Formula & Space group & System & measured & Functional & Remark & Result \\
\hline
CaSbO$_{3}$ & R-3 & +3% shear strain between [11-20] and [0001] & - & HSE06 hybrid DFT & doubtful: the result may have an error that comes from the set-up or the analysis & onset of the high-absorption region (α ≥ 10/μm) 3.175 eV \\
8H-SiC & - & +1.8% shear strain between [11-20] and [1-100] & unstrained SiC (phase not stated): refractive index 2.6 (at 1550 nm) & CAM-B3LYP & - & onset of the high-absorption region (α ≥ 10/μm) 8.637 eV; optical reflectivity at a wavelength of 589 nm 14.20 %; n(589 nm) 2.210; k at 589 nm 0.000; n(193 nm) 2.522; k at 193 nm 0.000 \\
Yb$_{4}$Bi$_{2}$O & I4/mmm & - & - & r²SCAN+D4 & - & onset of the high-absorption region (α ≥ 10/μm) 1.795 eV; optical reflectivity at a wavelength of 589 nm 34.30 %; n(589 nm) 3.608; k at 589 nm 0.857; n(193 nm) 1.358; k at 193 nm 1.970 \\
CuHg$_{2}$AlTe$_{4}$ & Pmn2$_{1}$ & -3% uniaxial strain along [100], other dimensions held & - & DFT (PBEsol) & - & onset of the high-absorption region (α ≥ 10/μm) 1.740 eV; optical reflectivity at a wavelength of 589 nm 40.51 %; n(589 nm) 4.074; k at 589 nm 1.285; n(193 nm) 1.320; k at 193 nm 2.151 \\